Simulation summary

| Compound | Symmetry | Case | Method | Remark | Result |
|---|---|---|---|---|---|
| Au₃In₄Sn₂ | P3̄m1, #164 | - | DFT (r2SCAN) | - | electronic density of states near the Fermi level (within about 0.4 eV) 0.346 states/eV per atom |
| SrCaTa₂N₂O₄ | Pm, #6 | - | AM05 | - | electron effective mass 0.70 m_e |
| Sb3AsS6 | - | sheet | HISS | doubtful | CBM depth below vacuum 4.3 eV |
| Pb2Ti4O9Cl2 | C2/m | - | DFT-PBEsol | - | formation energy per atom -2.5 eV/atom |
| Fr₂PdBr₆ | Fm3̄m, #225 | (111) surface, film 18.6 angstroms in thickness | DFT (r2SCAN) | - | IP 6.3 eV |
| Y₃NiIn₂Ga₃ | P6̄2m, #189 | (101̄0) surface, film 6.1 angstroms in thickness | DFT-PBEsol | - | electronic density of states near the Fermi level (within about 0.2 eV) 0.860 states/eV per atom |
| BaMg₂ | P6₃/mmc, #194 | neutral V_Mg (12-fold site), periodic cell with 36 atoms | vdW-DF3-opt2 | - | electronic density of states near the Fermi level (within about 0.4 eV) 0.864 states/eV per atom |
| trisilver arsenate | P4̄3n, #218 | - | HSE12s | - | electronic density of states near the Fermi level (within about 0.4 eV) 0.001 states/eV per atom |
| Pd2ZrSi2 | I4/mmm | - | hybrid DFT (HSE06) | - | average volume per atom 16 Å³ per atom |
| BaRuIrAs₂ | I4̄m2, #119 | - | PET-MAD-S 1.6 (machine-learned potential) | - | wavenumber of the lowest-lying optical phonon at the Brillouin zone centre (negative if imaginary) 73.23 1/cm |
| Ti₁₆Cu₂Ag₉ | C2/m, #12 | well-separated dopants | DFT (r2SCAN) | - | minimum Cu–Cu separation 4.875 Å |
| Sc2Sb | P4/nmm | (101) surface, 3.7 Å film | DFT (LDA) | - | electronic density of states near the Fermi level (within about 0.2 eV) 2.107 states/eV per atom |
| Ba5Sb4 | Cmce | (001) surface, 18.0 Å film | SCAN+rVV10 | - | IP 2.6 eV |
| TiVAl₂ | P4/mmm, #123 | Hf_Ti, 1 of 9 replaced | DFT-PBEsol | - | electronic density of states near the Fermi level (within about 0.4 eV) 0.774 states/eV per atom |
| NbPtSi | Pnma, #62 | (001) surface, film 11.0 angstroms in thickness | HSE12 | - | calculated electronic band gap 0.0 eV |
| HfZr₂Ti₂N₅ | I4mm, #107 | (110) surface, film 6.6 angstroms in thickness | DFT-PBEsol | - | average nearest-neighbour interatomic distance 2.127 Å; film thickness measured between the outermost atomic centers 4.666 Å; shortest interatomic distance 1.988 Å |
| Mg2InN | R-3m | (11-20) surface, 6.4 Å film | r²SCAN+D3(BJ)-ATM | - | calculated electronic band gap 0.0 eV |
| Hf₃Ta₂NbC₆ | P3̄m1, #164 | neutral V_Hf (site 1 of 2), 36-atom simulation cell, with respect to the elemental phases | DFT-PBEsol | - | formation enthalpy 6.9 eV |
| CuNiAl₁₂ | R3̄, #148 | - | DFT-PBEsol | - | average volume per atom 15 Å³ per atom |
| Hf₂Ta₅NbC₈ | R3m, #160 | - | DFT (r2SCAN) | - | electronic density of states near the Fermi level (within about 0.4 eV) 0.270 states/eV per atom |
| BaLaNiRuO₆ | I4̄, #82 | (100) surface, film 11.1 angstroms in thickness | DFT-PBEsol | - | E_vac − EF 4.7 eV |
| Pb₂SnS₂Te | P3̄m1, #164 | (112̄0) surface, film 4.3 angstroms in thickness | PET-MAD-S 1.6 (machine-learned potential) | - | surface energy σ 0.2 J/m^2 |
| TiNi9Sb2 | P4/mmm | neutral Ti-on-Ni antisite (site 4 of 4), 48-atom cell | DFT (r2SCAN) | - | electronic density of states near the Fermi level (within about 0.4 eV) 0.680 states/eV per atom |
| ZrHf₂SeS₅ | Cm, #8 | - | r²SCAN+D3(BJ) | - | calculated electronic band gap 1.2 eV |